DFT results

Bi₂Se [P3̄m1], (101̄0) surface, 7.2 Å thick film by r2SCAN+D3(BJ)-ATM (remark: doubtful: it includes the strain energy of another functional's geometry) → surface energy σ 0.50 J/m^2
tetragonal rutile O₂Sn, neutral F interstitial (Fᵢ), calculated in a cell of 24 atoms by mBJ → net magnetic moment of the simulation cell (spin only) 1 μB, maximum spin magnetic moment on a single atom 0.418 μB
Sn3Ge3N8 [R3], neutral Ge vacancy, 28-atom cell, from the pure elements by DFT (PBEsol) (remark: doubtful: it includes the strain energy of another functional's geometry) → defect formation enthalpy ΔHf 6.67 eV
Mg3Cd [P63/mmc], (0001) surface, 10.2 Å film by DFT (PBE) → average nearest-neighbor distance ⟨dNN⟩ 3.138 Å, z_max − z_min of the slab's atomic positions 7.927 Å, min. internuclear distance 3.131 Å
Bi2S3, Sb substituting for S (3-fold site) in a sheet, 1 in 18 by r2SCAN+D3(BJ) (remark: doubtful: it includes the strain energy of another functional's geometry) → substitutional energy 2.16 eV
Al₂Ga₂O₈Si [C2/m], Ge substitutional on Ga (Ge_Ga), substitution level 1/4 by DFT (PBE) → substitutional energy 2.71 eV
SiO2 [Pna21], (010) surface, 7.1 Å film by DFT (PBE) → VBM depth below vacuum 7.97 eV; vs experimental value: SiO2 (amorphous): ionisation energy = 9.4 eV
NbTe₄W [P6̄m2], P substitutional on Te (P_Te) (next to 3 W), substitution level 1/16 by DFT (PBE) (remark: doubtful: the average over energy may be far from the value at the Fermi level itself, and can even change the other way) → density of states within about 0.4 eV of the Fermi energy 0.528 states/eV per atom
CTaV [P3m1] by WC → density of states within about 0.2 eV of the Fermi energy 0.377 states/eV per atom
N₆Nb₂TaV₃ [P6̄] by DFT (PBEsol) → density of states within about 0.4 eV of the Fermi energy 0.236 states/eV per atom, enthalpy of mixing ΔH_mix from the P6̄ end members TaVN₂ and NbVN₂ 3.673 meV/atom
thiospinel CuS₄Ti₂ [Fd3̄m] by AM05 → ΔEf -1.26 eV atom⁻¹
GaInSeTe [Ima2] by DFT (PBEsol) → volumetric mass density 6.101 g/cm³, average nearest-neighbor distance ⟨dNN⟩ 2.689 Å, lattice constant a 6.450 Å, unit-cell edge length b 8.138 Å, c-axis lattice parameter 8.112 Å, mean bond length at the Se site for 2-fold coordination 2.441 Å
BiSbSnTe₄ [R3m], ultrathin sheet, 1L nanosheet by MS2 (remark: doubtful: it includes the strain energy of another functional's geometry) → ΔEf -0.18 eV atom⁻¹
Ge₃N₈Si₃ [Pm], C substitutional on N (C_N) (site 1 of 8), 12.5% C doping by PBE+D3 (remark: doubtful) → net magnetic moment of the simulation cell (spin only) 0.111 μB, maximum spin magnetic moment on a single atom 0.071 μB
bcc In, (111) surface, 9.7 Å thick film by DFT (r2SCAN) (remark: doubtful) → density of states within about 0.2 eV of the Fermi energy 0.418 states/eV per atom
BiFe₆Ga [P6̄m2], Cu substitutional on Fe (Cu_Fe) (site 1 of 2), substitution level 1/18 by DFT (r2SCAN) → density of states within about 0.4 eV of the Fermi energy 0.502 states/eV per atom, electron spin polarization in an energy window around EF -32.88 %, net magnetic moment of the simulation cell (spin only) 43.88 μB, maximum spin magnetic moment on a single atom 2.719 μB
wolframite InO₄Ta, (010) surface, 11.6 Å thick film by DFT (PBEsol) → electron affinity (EA) 3.96 eV
BeGeAs2 [R3m], (11-20) surface, 7.7 Å film by DFT (PBE) → VBM depth below vacuum 4.99 eV
AlAsGaSb [R3m], Si substitutional on As (Si_As), ε_biaxial = +0.8%, strain plane (0001) in the ordered-cell basis, doping level 1/7 by rSCAN (remark: doubtful: it includes the strain energy of another functional's geometry) → substitutional energy 1.63 eV
Mn₂O₄Sr [C2/c], Fe substitutional on Mn (Fe_Mn) (site 1 of 2), substitution level 1/8 by DFT (PBE) → net magnetic moment of the simulation cell (spin only) 1 μB, maximum spin magnetic moment on a single atom 2.967 μB
Al2In2BP5 [Cm] by DFT (PBE) → mean atomic volume 20.7 A^3/atom
BHgRu₃ [Pm3̄m] by DFT (PBE) → net spin moment 0.34 μ_B/atom
α-Mg₃Sb₂, neutral F interstitial (Fᵢ), calculated in a cell of 30 atoms by hybrid DFT (HSE06) (remark: doubtful) → net magnetic moment of the simulation cell (spin only) 0.000 μB, maximum spin magnetic moment on a single atom 0.000 μB
HfPtS4 [P2/m], sheet, 2 layers by PBE+D3(BJ) (remark: doubtful: the cells may differ in a second way, such as a distortion that only some of them made, so their differences needn't come from the stated change) → VBM depth below vacuum 6.10 eV
Al₅GaN₆ [P31m], Cd substitutional on Al (Cd_Al) (site 2 of 2), 20% Cd doping by DFT (PBEsol) (remark: doubtful) → net magnetic moment of the simulation cell (spin only) 0.935 μB
BiTeCl [P63mc], sheet, 1 layer by PBE+D3 (remark: doubtful) → electron affinity (EA) 4.12 eV
Bi₂Rb [Fd3̄m] by DFT (PBE) (remark: doubtful) → density of states within about 0.4 eV of the Fermi energy 0.445 states/eV per atom
GeSiW [P4/nmm], neutral O interstitial (Oᵢ), 24-atom host supercell, chemical potentials taken from the elemental phases by DFT (PBEsol) → defect formation enthalpy ΔHf 4.35 eV
BiInSb2Te6 [Cm], sheet, 1 layer by PBE+D3(BJ) → ΔEf -0.09 eV atom⁻¹
I₃La [R3̄] by DFT (LDA) → ΔEf -1.89 eV atom⁻¹; vs experimental value: I3La (PuBr3 type, Cmcm): formation enthalpy = -700.9 kJ/mol
Fe2CoNi [Pmmm] by EAM (force field) → Hill-averaged shear modulus GH 46.18 GPa, E_Hill 124.9 GPa, Voigt-Reuss-Hill Poisson ratio ν_VRH 0.352, longitudinal wave speed cL in a polycrystal 4.911 km/s, transverse sound velocity vt of the polycrystalline aggregate 2.349 km/s, elastic-constant Debye temperature TD 349.7 K
chalcopyrite GaInP₂, (110) surface, 4.0 Å thick film by DFT (PBE) (remark: doubtful: it includes the strain energy of another functional's geometry) → surface energy σ 0.51 J/m^2